At the GGA-PBE level, rhombohedral ClNPb<sub>2</sub> in R-3m (under 2 GPa) shows a calculated band gap of 0.00 eV.
According to GGA-PBE, rock-salt SrO in Fm-3m has a calculated band gap of 3.28 eV. Experiment gives it a band gap of 5.8 eV.
According to SCAN, double perovskite BiBr<sub>6</sub>Cs<sub>2</sub>Na has a calculated band gap of 3.28 eV.
At the HSE level, Pb3Zr2SnO9 in Pm shows a calculated band gap of 3.92 eV.
At the r²SCAN level, tetragonal BCTa<sub>4</sub> in I422 (shear strain of +6.75% between the [001] and [100] directions) shows a calculated band gap of 0.00 eV.
According to GGA-PBE, orthorhombic HfO<sub>4</sub>Zr in Cmmm has a calculated band gap of 3.71 eV.
At the GW (G0W0 from LDA) level, trigonal Be<sub>2</sub>CdN<sub>2</sub> in P-3m1 (fixed MgBe<sub>2</sub>N<sub>2</sub> cell) shows a calculated band gap of 4.23 eV.
According to HSE06@PBE, InAlPAs in R3m (-1% biaxial strain in the (0001) plane) has a calculated band gap of 1.50 eV.